Calculated properties

When a sheet of Ta2MoS6 is calculated with MACE-MPA-0 (machine-learned potential), the energy of formation is -0.99 eV per atom.